DFT results

PbTl2GeTe2 (R3m, #160), two-dimensional structure, 2 layers
functional: LDA
work function: 5.05 eV